{"formula": "reaction SiH2I2* → SiHI2* + H* on Co/Si-terminated CoSi(100) precovered with 1.9 (Cp) per nm²", "case": "slab cell with a surface area of 1.56 nm²", "xc": "optB88-vdW//rev-vdW-DF2", "remark": "the same calculation in rev-vdW-DF2 missed its lab check on clean surfaces' barriers; the clean surface's cell may differ in width; the clean surface's value is doubtful", "ΔEa,app (covered − clean), with gas-phase reference states [eV]": -0.21}
{"formula": "β-silicon nitride", "case": "Pd on the Si site (Pd_{Si}), charge -3, spin 1/2, about C1 symmetry, nucleus: N with 3 Si at 1.68 to 2.12 Å and 1 Pd at 2.06 Å, 2.06 Å from the atom with the most spin", "xc": "r²SCAN on HSE06 geometries", "CQ(¹⁴N) [MHz]": 1.12, "net spin within the atom's Voronoi cell [electrons]": 0.035}